HSE06 gives B1 CaSe (+0.5% [111] uniaxial strain) a calculated band gap of 3.03 eV. Experimentally, unstrained CaSe (NaCl structure, Fm-3m) has a band gap of 3.85 eV (2 K, indirect, X-Gamma).

PBEsol gives ordered Mg0.25Zn0.75F2 (No. 71) a calculated band gap of 4.01 eV.

HSEsol predicts that TiNbWAl9 (No. 42) has a calculated band gap of 0.00 eV.

MS2 predicts that ScCu4Ga (F-43m) has a calculated band gap of 0.00 eV.

HSE06 gives KNa5H4F2 (No. 8) a calculated band gap of 4.69 eV.

HSE06 gives Ag2InAlSe4 (I-4) a calculated band gap of 1.60 eV.

GW (G0W0 from HSE06) predicts that InGaTeS5 (No. 1) has a calculated band gap of 3.43 eV.

HSE06 gives α-MoB2 a calculated band gap of 0.00 eV. As measured, it has a band gap of 0 eV (hexagonal, metallic, no gap).

DD-r²SCANH gives LiBiS2 (No. 166) (+0.75% (0001) biaxial strain) a calculated band gap of 2.16 eV.

SOGGA11-X predicts that CdHg2Te3 (No. 36) has a calculated band gap of 1.97 eV.

LDA gives BeCu2SnTe4 (No. 121) a calculated band gap of 0.00 eV.

evGW@r²SCAN gives SnPtS3Te (No. 6) a calculated band gap of 1.43 eV.